{"compound": "N₂H₄* → 2 NH₂* on C₆H₆-precovered Mo(110) (1.7 C₆H₆/nm²)", "system": "1.75 nm² surface supercell", "method": "harmonic transition-state theory on optB88-vdW//rev-vdW-DF2", "remark": "the same calculation in rev-vdW-DF2 missed its lab check on clean surfaces' barriers", "log10(kf/s⁻¹) at 200 °C": 12.2, "log10(kf/s⁻¹) at 300 °C": 12.4, "log10(kf/s⁻¹) at 400 °C": 12.6, "log10 of the reverse rate constant in s⁻¹ at 300 °C, per site at unit coverages": -13.5}
{"compound": "adsorption of Mo(CO)₆ on bare hexagonal La₂O₃(0001)", "system": "intact molecule, surface coverage 0.83 nm^-2", "method": "r²SCAN+rVV10", "remark": "a bond of the surface opens", "E_def(surface) [eV]": 5.81, "molecular deformation energy on adsorption [eV]": 3.22, "interaction energy between the deformed adsorbate and the deformed surface [eV]": -10.15, "nonlocal vdW term of the adsorption energy [eV]": -0.63}
{"compound": "lone Hf adatom on stepped Ru(0001) at the B step (triangular microfacet)", "method": "DFT-PBEsol", "remark": "the same calculation in r2SCAN+rVV10 missed its lab check on barriers; the search for paths was incomplete; a saddle lies slightly off the traced path", "hopping activation energy on the upper side of the step, on the terrace [eV]": 0.375, "barrier to adatom hopping along the ascending step edge, on the lower terrace side [eV]": 0.387, "energy barrier for an adatom at the upper step edge to hop down to the lower terrace [eV]": 1.076, "Ehrlich-Schwoebel (ES) barrier, hopping mechanism, as descent saddle minus terrace saddle [eV]": 0.925, "energy barrier for an adatom at the upper step edge to descend by exchange with a step-edge atom [eV]": 0.741, "Schwoebel barrier for exchange at the step edge (descent saddle less terrace saddle) [eV]": 0.590}
{"compound": "monoclinic HfO2", "space_group": "P21/c", "system": "In on Hf's site next to interstitial Li, in its lowest form at each charge", "method": "hybrid DFT (HSE06)", "remark": "not checked against measurements", "donor level (1+/0) above Ev [eV]": 0.33, "dε(+1/0)/dP, referenced to the VBM [meV/GPa]": -7, "pressure derivative of the (+1/0) level depth below the conduction-band minimum [meV/GPa]": 7}